When interstitial H near the HfO₂/Si(001) interface (6.9 Å into the amorphous HfO2 from interface 2, the lower (001) face of Si against HfO2, bonded to 1 O at charge +1, bonded to 2 Hf at charge -1) is calculated with DFT (r2SCAN) (remark: one site in one model; shallow levels aren't counted), the stable defect charge state q from VBM to CBM of Si is 1 e. We ran hybrid DFT (HSE06) on a regular Si-Si bond with added 2 F near the interface of SiO2 on Si(001) (model 2) (Si side of interface 1, d = 1.9 Å) (remark: one site in one model; shallow levels aren't counted) and found that its stable defect charge state q from VBM to CBM of Si is 0.00 e. We ran hybrid DFT (HSE06) on interstitial O near the Si₄O₅N₂/Si(001) interface (0.5 Å into the amorphous Si4O5N2 from interface 2, bonded to 2 Si at charge 0) (remark: one site in one model; shallow levels aren't counted; the defect moves or rebonds away from this site) and found that its stable defect charge state q from VBM to CBM of Si is 0.00 e.